First-principles data

compound & symmetry & system & method & result \\
\hline
CoO₂ (cobalt dioxide) & R-3m & two-dimensional structure, 4 layers & r²SCAN+D3(BJ) & cleavage energy Ecl 0.37 J/m² \\
MnCoAl12 & Amm2 & neutral Al vacancy (next to 10 Al and 1 Mn), 42-atom cell, from the pure elements & MACE-MPA-0 (machine-learned potential) & ΔEf 0.49 eV \\